DFT results

DFT (LDA) gives orthorhombic Si₂Ge₃C (Imm2) an empirically estimated Vickers hardness of 11.72 GPa, a v_L (polycrystal) of 6.758 km/s, a shear sound speed (polycrystalline) of 4.103 km/s and an elastic Debye temperature θ_D of 523.2 K.
DFT-PBEsol predicts that gallium antimonide has an empirically estimated Vickers hardness of 4.648 GPa, a v_L (polycrystal) of 4.083 km/s, a shear sound speed (polycrystalline) of 2.351 km/s and an elastic Debye temperature θ_D of 254.3 K. As measured, it has a Knoop hardness of 4.48 GPa (sphalerite, varies by 0.27 GPa with indenter orientation), a longitudinal speed of sound of 4.26 km/s (298 K), a transverse speed of sound of 2.52 km/s and a Debye temperature of 265 K.
hybrid DFT (HSE06) predicts that Ga3AlSbP2N (Pmm2) has an empirically estimated Vickers hardness of 8.021 GPa, a v_L (polycrystal) of 5.799 km/s, a shear sound speed (polycrystalline) of 3.353 km/s and an elastic Debye temperature θ_D of 414.8 K.
DFT-PBEsol predicts that cubic In₄P₃Sb (P4̄3m) has an empirically estimated Vickers hardness of 4.092 GPa, a v_L (polycrystal) of 4.314 km/s, a shear sound speed (polycrystalline) of 2.311 km/s and an elastic Debye temperature θ_D of 254.4 K.
HSEsol gives orthorhombic SnCSi₆ (Pmm2) an empirically estimated Vickers hardness of 9.841 GPa, a v_L (polycrystal) of 7.399 km/s, a shear sound speed (polycrystalline) of 4.361 km/s and an elastic Debye temperature θ_D of 547.7 K.
PET-MAD-S 1.6+D3(BJ) (machine-learned potential) predicts that cubic Al₈P₇As (F4̄3m) has an empirically estimated Vickers hardness of 7.097 GPa, a v_L (polycrystal) of 7.467 km/s, a shear sound speed (polycrystalline) of 4.278 km/s and an elastic Debye temperature θ_D of 516.9 K.
GFN1-xTB (tight binding) gives B4As3P (P-43m) an empirically estimated Vickers hardness of 19.60 GPa, a v_L (polycrystal) of 8.246 km/s, a shear sound speed (polycrystalline) of 5.176 km/s and an elastic Debye temperature θ_D of 725.2 K.